Relaxed structures from a DFT study of Zn on Ga's site at the Ga core of the 30° Shockley partial in GaP (F-43m)

They can include metastable forms and reference structures, such as a clean host or a free molecule. Learned potentials proposed many of the starting structures, and made any amorphous part.

The defect in the dipole's cell (Ga287P288Zn, charge -1), relaxed in r2SCAN:
576
Lattice="20.6184 -18.908 0.9328 19.5518 18.908 -0.8187 0 0 15.4207" pbc="T T T"
P 12.015 9.046 -0.342
Ga 27.62 9.828 -0.276
P 16.534 5.895 -0.173
Ga 25.441 6.671 -0.198
P 18.74 9.032 -0.155
P 25.41 9.03 -0.202
Ga 14.259 9.827 -0.222
Ga 20.968 9.814 -0.151
P 14.285 12.19 -0.196
P 21.071 2.74 -0.067
Ga 16.6 3.539 -0.11
Ga 23.291 3.525 -0.092
P 23.223 5.886 -0.146
Ga 18.767 6.673 -0.143
P 20.969 12.175 -0.117
Ga 16.525 12.971 -0.125
Ga 23.189 12.959 -0.144
P 23.212 15.32 -0.072
Ga 21.183 0.38 0.045
P 16.593 15.331 -0.041
Ga 18.83 16.132 -0.017
P 12.471 -0.441 0.141
Ga 14.628 0.397 0.053
Ga 12.493 -2.808 0.278
Ga 25.839 -2.76 0.259
P 28.172 -6.661 0.394
P 30.421 -3.445 0.402
Ga 10.315 -6.059 0.451
Ga 30.414 -5.802 0.474
P 10.346 -3.744 0.457
P 8.069 -6.737 0.571
Ga 5.863 -2.788 0.689
Ga 32.664 -2.715 0.819
P 5.907 -0.41 0.824
Ga 3.758 0.426 0.929
P 39.642 -0.407 1.06
Ga 37.434 0.391 1.119
P 32.858 -0.362 1.229
P 4.058 2.775 1.155
Ga 6.328 3.547 1.219
P 6.385 5.908 1.319
Ga 33.162 3.602 1.441
P 33.2 5.953 1.476
Ga 8.639 6.672 1.5
P 9.214 -0.601 1.616
P 10.986 2.698 1.625
P 30.955 2.89 1.606
Ga 28.758 6.727 1.61
P 28.742 9.075 1.631
Ga 10.894 9.874 1.559
Ga 13.214 3.532 1.733
P 13.162 5.892 1.659
P 26.557 5.903 1.722
Ga 15.402 6.679 1.739
P 15.386 9.04 1.718
Ga 24.301 9.811 1.735
P 17.725 2.745 1.841
P 24.407 2.743 1.837
Ga 19.951 3.527 1.849
Ga 26.618 3.537 1.774
P 19.885 5.887 1.792
Ga 22.11 6.668 1.783
P 22.08 9.028 1.773
Ga 17.622 9.821 1.77
P 17.637 12.182 1.804
P 24.295 12.169 1.765
Ga 19.866 12.969 1.822
P 28.883 -0.406 1.864
Ga 24.544 0.379 1.934
P 19.919 15.331 1.903
Ga 22.143 16.131 1.884
P 15.65 -0.4 2.033
P 22.324 -0.406 1.972
Ga 11.305 0.376 1.995
Ga 17.863 0.39 1.991
P 18.008 -16.146 2.121
Ga 20.229 -15.346 2.089
P 20.231 -3.544 2.107
Ga 15.778 -2.759 2.133
Ga 22.46 -2.765 2.109
P 20.293 -12.985 2.164
Ga 15.861 -12.183 2.221
Ga 22.524 -12.198 2.175
P 15.867 -9.826 2.245
P 22.546 -9.838 2.202
Ga 24.782 -9.05 2.246
Ga 18.087 -9.044 2.203
P 18.066 -6.686 2.187
P 24.775 -6.695 2.219
Ga 20.291 -5.903 2.171
P 13.572 -3.561 2.222
P 26.984 -3.527 2.2
Ga 30.909 0.624 2.223
Ga 13.612 -5.922 2.263
Ga 27.005 -5.865 2.287
Ga 9.19 -2.889 2.308
Zn 29.217 -2.72 2.262
P 29.28 -9.859 2.392
Ga 11.418 -9.076 2.371
P 11.403 -6.725 2.399
P 31.53 -6.66 2.444
Ga 6.956 -5.96 2.511
P 6.974 -3.608 2.562
Ga 7.214 0.394 2.631
Ga 33.779 -5.904 2.653
P 33.832 -3.545 2.735
Ga 36.091 -2.781 2.826
P 2.732 -0.407 2.862
Ga 0.532 0.402 2.918
P 36.333 -0.421 3.028
Ga 34.131 0.351 3.123
P 7.499 2.712 3.134
P 34.245 2.748 3.325
Ga 32.094 6.718 3.424
Ga 9.779 3.45 3.477
Ga 29.882 3.69 3.545
P 9.774 5.838 3.459
P 29.856 6.018 3.538
P 12.015 9.044 3.513
Ga 12.013 6.669 3.562
Ga 14.257 9.831 3.634
Ga 27.632 9.833 3.576
P 14.351 2.741 3.703
P 27.722 2.758 3.697
Ga 16.59 3.529 3.749
P 16.529 5.888 3.682
P 23.23 5.888 3.708
Ga 18.763 6.671 3.713
Ga 25.447 6.68 3.655
P 18.741 9.032 3.699
P 25.416 9.04 3.653
Ga 20.97 9.817 3.704
P 14.278 12.196 3.661
P 20.98 12.18 3.737
Ga 16.518 12.972 3.734
Ga 23.204 12.969 3.71
Ga 27.812 0.365 3.788
P 21.076 2.742 3.786
Ga 23.294 3.526 3.759
P 16.574 15.332 3.822
P 23.257 15.335 3.78
Ga 18.81 16.129 3.842
P 19.004 -0.403 3.911
P 25.608 -0.411 3.899
Ga 14.475 0.391 3.931
Ga 21.214 0.383 3.89
P 21.332 -16.138 4.011
Ga 23.569 -15.338 4.023
Ga 19.115 -2.761 4.026
P 12.231 -0.417 4.039
Ga 16.897 -15.353 4.065
P 16.959 -12.986 4.133
P 23.64 -12.979 4.105
Ga 19.18 -12.197 4.1
P 19.197 -9.834 4.128
Ga 21.425 -9.049 4.126
P 21.409 -6.689 4.108
Ga 16.953 -5.907 4.116
Ga 23.643 -5.906 4.129
P 16.9 -3.549 4.057
P 23.579 -3.549 4.064
Ga 12.44 -2.771 4.137
Ga 25.82 -2.77 4.066
Ga 25.883 -12.193 4.169
P 25.918 -9.829 4.186
Ga 14.757 -9.052 4.184
P 14.737 -6.697 4.175
P 28.178 -6.656 4.236
P 30.462 -3.451 4.241
P 12.545 -9.845 4.267
Ga 28.162 -9.028 4.291
Ga 10.26 -5.902 4.315
Ga 30.426 -5.81 4.346
P 10.221 -3.51 4.327
P 8.061 -6.719 4.426
Ga 5.935 -2.789 4.537
P 6.187 -0.421 4.633
Ga 32.711 -2.758 4.684
Ga 31.002 0.614 4.706
Ga 3.939 0.398 4.751
P 39.578 -0.408 4.932
Ga 37.373 0.394 5
P 4.089 2.761 5.001
P 33.053 -0.425 5.072
Ga 6.346 3.535 5.059
P 6.394 5.901 5.162
Ga 33.18 3.602 5.274
P 33.205 5.953 5.332
Ga 8.643 6.669 5.348
P 30.986 2.863 5.421
Ga 10.898 9.862 5.419
P 10.943 2.674 5.505
P 13.15 5.875 5.519
Ga 28.753 6.734 5.489
P 28.74 9.08 5.494
Ga 13.194 3.508 5.598
Ga 26.608 3.542 5.609
P 19.887 5.886 5.646
P 26.553 5.906 5.579
Ga 15.394 6.669 5.594
Ga 22.111 6.667 5.635
P 15.383 9.032 5.571
P 22.079 9.026 5.628
Ga 17.621 9.816 5.623
Ga 24.299 9.806 5.591
P 24.289 12.164 5.626
P 29.059 -0.351 5.712
P 17.73 2.746 5.692
P 24.399 2.744 5.694
Ga 19.955 3.527 5.702
P 17.64 12.177 5.655
Ga 19.869 12.968 5.672
P 19.925 15.331 5.746
Ga 22.15 16.136 5.723
P 15.671 -0.406 5.83
P 22.302 -0.407 5.844
Ga 17.878 0.39 5.812
Ga 24.512 0.38 5.809
Ga 20.219 -15.343 5.947
P 17.995 -16.143 5.98
P 20.29 -12.981 6.02
Ga 22.521 -12.188 6.031
P 18.064 -6.686 6.048
Ga 20.289 -5.904 6.03
P 13.575 -3.567 6.044
P 20.226 -3.546 5.971
P 27.001 -3.516 6.042
Ga 15.78 -2.764 5.972
Ga 22.451 -2.765 5.969
Ga 11.175 0.366 6.044
Ga 15.865 -12.182 6.076
P 15.867 -9.825 6.105
P 22.55 -9.828 6.057
Ga 18.087 -9.044 6.061
Ga 24.789 -9.041 6.101
P 24.788 -6.679 6.072
Ga 13.616 -5.926 6.103
Ga 27.032 -5.878 6.136
Ga 29.256 -2.692 6.07
P 29.282 -9.862 6.243
Ga 11.418 -9.08 6.194
P 11.406 -6.73 6.19
P 31.536 -6.675 6.307
Ga 6.95 -5.972 6.378
Ga 9.157 -2.887 6.376
Ga 33.782 -5.91 6.522
P 6.95 -3.624 6.456
P 33.837 -3.548 6.622
Ga 36.089 -2.77 6.697
P 2.764 -0.4 6.651
Ga 0.558 0.403 6.724
Ga 7.082 0.412 6.685
P 36.266 -0.404 6.926
Ga 34.049 0.413 7.041
P 7.461 2.74 7.011
P 9.155 -0.595 7.063
P 34.233 2.781 7.191
Ga 9.756 3.468 7.347
P 9.766 5.849 7.317
Ga 32.086 6.723 7.277
Ga 29.893 3.585 7.378
P 29.871 5.948 7.384
Ga 12.011 6.667 7.419
P 12.018 9.041 7.371
Ga 27.62 9.828 7.434
P 27.709 2.768 7.538
P 16.534 5.895 7.536
Ga 25.44 6.671 7.513
P 25.41 9.03 7.51
Ga 14.262 9.823 7.49
P 14.29 12.186 7.516
Ga 27.887 0.41 7.606
P 14.373 2.741 7.555
P 21.07 2.74 7.644
Ga 16.6 3.539 7.6
Ga 23.29 3.525 7.617
P 23.222 5.886 7.565
Ga 18.767 6.673 7.567
P 18.741 9.032 7.554
Ga 20.968 9.814 7.559
P 20.97 12.175 7.593
Ga 16.53 12.969 7.586
Ga 23.189 12.96 7.566
P 23.212 15.32 7.638
P 25.668 -0.396 7.727
P 16.597 15.33 7.67
Ga 18.834 16.132 7.694
P 18.965 -0.401 7.774
Ga 14.627 0.396 7.763
Ga 21.183 0.381 7.754
P 21.339 -16.138 7.856
Ga 16.898 -15.348 7.927
Ga 23.577 -15.341 7.865
P 16.882 -3.544 7.915
P 23.6 -3.542 7.912
Ga 19.101 -2.759 7.884
Ga 25.838 -2.751 7.932
P 12.471 -0.442 7.851
P 16.96 -12.983 7.991
P 23.643 -12.981 7.952
Ga 19.181 -12.195 7.957
Ga 25.888 -12.204 8.017
P 19.201 -9.833 7.983
P 25.918 -9.836 8.039
Ga 14.746 -9.05 8.04
Ga 21.43 -9.046 7.982
P 14.722 -6.691 8.033
P 21.417 -6.686 7.963
Ga 16.941 -5.904 7.973
Ga 23.652 -5.901 7.984
Ga 12.492 -2.808 7.988
P 12.525 -9.826 8.122
Ga 28.162 -9.043 8.146
P 28.171 -6.668 8.098
P 30.428 -3.451 8.107
Ga 10.315 -6.06 8.161
Ga 30.414 -5.834 8.193
P 10.345 -3.744 8.167
P 8.069 -6.737 8.281
Ga 5.863 -2.788 8.398
Ga 32.693 -2.709 8.54
P 5.907 -0.411 8.534
Ga 3.758 0.426 8.639
P 39.643 -0.407 8.771
Ga 37.436 0.393 8.828
P 32.868 -0.36 8.939
P 4.058 2.774 8.866
Ga 6.328 3.546 8.929
P 6.385 5.907 9.029
Ga 33.162 3.597 9.15
P 33.198 5.949 9.186
Ga 8.64 6.667 9.211
P 9.214 -0.601 9.326
P 10.986 2.698 9.336
P 30.951 2.882 9.317
Ga 28.758 6.725 9.319
P 28.742 9.074 9.341
Ga 10.897 9.862 9.272
Ga 13.215 3.529 9.444
P 13.164 5.889 9.37
P 26.558 5.898 9.432
P 15.388 9.037 9.43
Ga 24.3 9.812 9.446
P 24.406 2.743 9.548
Ga 26.618 3.532 9.484
P 19.884 5.887 9.503
Ga 15.403 6.676 9.45
Ga 22.109 6.668 9.493
P 22.079 9.028 9.483
Ga 17.624 9.819 9.48
P 17.64 12.18 9.515
P 24.294 12.17 9.475
Ga 19.868 12.968 9.532
P 28.886 -0.395 9.59
Ga 24.541 0.381 9.646
P 17.724 2.746 9.551
Ga 19.95 3.528 9.56
P 19.923 15.33 9.613
Ga 22.146 16.131 9.594
P 15.649 -0.4 9.744
P 22.324 -0.405 9.683
Ga 11.305 0.375 9.705
Ga 17.862 0.39 9.701
P 18.009 -16.144 9.831
Ga 20.231 -15.345 9.799
P 20.235 -3.544 9.818
Ga 15.776 -2.759 9.844
Ga 22.464 -2.763 9.821
P 20.295 -12.983 9.874
Ga 15.861 -12.185 9.932
Ga 22.526 -12.195 9.885
P 22.55 -9.833 9.912
Ga 18.087 -9.045 9.913
P 18.067 -6.686 9.897
P 24.78 -6.687 9.93
Ga 20.292 -5.903 9.882
P 13.57 -3.562 9.933
P 26.976 -3.534 9.911
P 15.866 -9.827 9.955
Ga 24.787 -9.048 9.956
Ga 13.611 -5.922 9.973
Ga 27.021 -5.894 10
Ga 9.19 -2.889 10.019
Ga 29.213 -2.714 9.956
Ga 30.939 0.622 9.956
P 29.28 -9.862 10.103
Ga 11.417 -9.078 10.081
P 11.403 -6.726 10.109
P 31.536 -6.669 10.157
Ga 6.956 -5.96 10.222
P 6.974 -3.607 10.273
Ga 7.214 0.393 10.341
Ga 33.787 -5.912 10.365
P 33.842 -3.55 10.45
Ga 36.104 -2.781 10.538
P 2.733 -0.407 10.572
Ga 0.533 0.403 10.629
P 36.338 -0.42 10.739
Ga 34.141 0.357 10.837
P 7.499 2.712 10.844
P 34.247 2.751 11.036
Ga 32.095 6.717 11.135
Ga 9.779 3.449 11.188
P 9.774 5.837 11.171
P 29.856 6.016 11.248
P 12.018 9.039 11.224
Ga 29.884 3.689 11.257
Ga 12.015 6.664 11.272
Ga 14.259 9.828 11.345
Ga 27.631 9.833 11.286
P 14.35 2.741 11.414
P 27.725 2.752 11.406
P 16.529 5.887 11.393
P 23.229 5.888 11.418
Ga 18.763 6.67 11.424
Ga 25.446 6.681 11.363
P 18.742 9.031 11.41
P 25.415 9.04 11.362
Ga 20.97 9.817 11.415
P 14.281 12.193 11.373
P 20.981 12.18 11.448
Ga 16.521 12.97 11.445
Ga 23.204 12.97 11.42
Ga 27.807 0.363 11.542
P 21.075 2.742 11.496
Ga 16.59 3.528 11.46
Ga 23.292 3.526 11.471
P 16.581 15.331 11.532
P 23.258 15.336 11.491
P 19.003 -0.403 11.62
P 25.606 -0.408 11.615
Ga 14.475 0.391 11.642
Ga 21.213 0.384 11.602
Ga 18.815 16.129 11.552
P 21.332 -16.137 11.721
Ga 23.569 -15.338 11.733
Ga 19.115 -2.761 11.736
P 12.23 -0.417 11.75
Ga 16.9 -15.351 11.776
P 16.96 -12.985 11.843
P 23.64 -12.978 11.816
Ga 19.181 -12.196 11.81
P 19.198 -9.833 11.838
Ga 21.427 -9.047 11.837
P 21.412 -6.688 11.819
Ga 16.953 -5.907 11.826
Ga 23.647 -5.906 11.845
P 16.9 -3.549 11.766
P 23.591 -3.548 11.772
Ga 12.439 -2.771 11.848
Ga 25.829 -2.76 11.814
Ga 25.883 -12.195 11.88
P 25.917 -9.83 11.898
Ga 14.757 -9.053 11.894
P 14.737 -6.697 11.885
P 12.545 -9.846 11.977
Ga 28.162 -9.039 12.005
P 28.174 -6.664 11.956
Ga 10.26 -5.902 12.025
Ga 30.419 -5.83 12.049
P 10.221 -3.51 12.037
P 30.44 -3.444 11.953
P 8.06 -6.719 12.136
Ga 5.935 -2.788 12.248
P 6.187 -0.421 12.344
Ga 32.729 -2.74 12.385
Ga 31.001 0.616 12.44
Ga 3.939 0.399 12.461
P 39.579 -0.408 12.643
Ga 37.376 0.396 12.714
P 4.089 2.761 12.711
P 33.058 -0.415 12.785
Ga 6.346 3.535 12.77
P 6.394 5.901 12.873
Ga 33.183 3.603 12.988
P 33.206 5.954 13.043
P 30.986 2.868 13.136
Ga 8.643 6.669 13.059
Ga 10.897 9.864 13.123
P 10.943 2.674 13.216
P 13.151 5.875 13.23
Ga 28.753 6.736 13.199
P 28.74 9.081 13.203
Ga 13.194 3.508 13.309
Ga 26.606 3.545 13.32
P 26.552 5.908 13.285
Ga 15.394 6.669 13.305
Ga 22.111 6.667 13.346
P 15.384 9.032 13.283
P 22.079 9.026 13.338
Ga 17.621 9.816 13.334
Ga 24.299 9.807 13.301
P 24.289 12.164 13.336
P 29.061 -0.346 13.444
P 17.73 2.746 13.403
P 24.399 2.743 13.404
Ga 19.955 3.527 13.413
P 19.887 5.886 13.357
P 17.64 12.177 13.367
Ga 19.869 12.968 13.383
Ga 22.15 16.136 13.435
P 15.671 -0.406 13.54
Ga 17.878 0.39 13.523
Ga 24.51 0.38 13.534
P 19.926 15.33 13.458
P 22.301 -0.408 13.553
P 17.996 -16.142 13.69
Ga 20.22 -15.342 13.658
P 20.291 -12.981 13.731
Ga 22.521 -12.188 13.742
Ga 20.289 -5.904 13.741
P 20.228 -3.546 13.677
Ga 15.78 -2.764 13.682
Ga 22.454 -2.765 13.681
Ga 15.866 -12.182 13.786
P 15.868 -9.825 13.815
P 22.551 -9.827 13.768
Ga 18.088 -9.044 13.771
Ga 24.789 -9.04 13.815
P 18.064 -6.686 13.758
P 24.788 -6.678 13.787
Ga 13.616 -5.926 13.813
P 13.574 -3.566 13.754
P 27.004 -3.511 13.771
Ga 29.263 -2.688 13.831
Ga 11.175 0.367 13.755
Ga 11.418 -9.08 13.904
P 11.406 -6.73 13.9
Ga 27.032 -5.875 13.862
P 29.281 -9.862 13.957
P 31.533 -6.672 14.012
Ga 6.95 -5.971 14.089
Ga 9.157 -2.886 14.087
Ga 33.779 -5.906 14.228
P 6.95 -3.623 14.167
P 33.835 -3.545 14.326
Ga 36.087 -2.77 14.402
P 2.765 -0.4 14.362
Ga 0.558 0.403 14.436
Ga 7.083 0.412 14.396
P 36.267 -0.405 14.635
P 7.461 2.74 14.722
P 9.155 -0.594 14.773
Ga 34.05 0.411 14.766
P 34.235 2.781 14.903
P 9.766 5.851 15.028
Ga 32.087 6.725 14.989
Ga 9.756 3.47 15.057
Ga 29.89 3.591 15.094
P 29.872 5.953 15.093
Ga 12.01 6.672 15.129
P 27.704 2.781 15.245
P 14.374 2.742 15.267
P 25.671 -0.398 15.439
Ga 27.891 0.428 15.354
P 18.965 -0.401 15.483
P 21.339 -16.139 15.567
Ga 16.899 -15.348 15.639
Ga 23.577 -15.341 15.576
P 16.883 -3.544 15.624
P 23.595 -3.541 15.62
Ga 19.102 -2.759 15.592
P 16.96 -12.983 15.701
P 23.643 -12.981 15.662
Ga 19.181 -12.195 15.668
Ga 25.888 -12.203 15.728
P 19.201 -9.833 15.694
Ga 21.428 -9.046 15.693
P 14.722 -6.69 15.743
P 21.415 -6.687 15.673
Ga 16.942 -5.904 15.683
Ga 23.649 -5.9 15.7
P 12.526 -9.824 15.832
P 25.918 -9.836 15.751
Ga 14.747 -9.049 15.751
Ga 28.16 -9.033 15.858
